At the DFT-r2SCAN level, Mg₂AlTaN₄ in Pmn2₁, orthorhombic (at T = 600 K) shows a cubic forces at classical thermal displacements percent of harmonic of 20, a four phonon percent of heat carrying phonons scattering of 5 and a tunnelling percent of conductivity of 2.